First-principles data

| formula | symmetry | case | functional | mean density of states in a window of roughly ±0.2 eV centred on EF [states/eV per atom] |
|---|---|---|---|---|
| hcp Ru | P63/mmc | (11-20) surface, 4.1 Å film | GGA-PBEsol | 1.522 |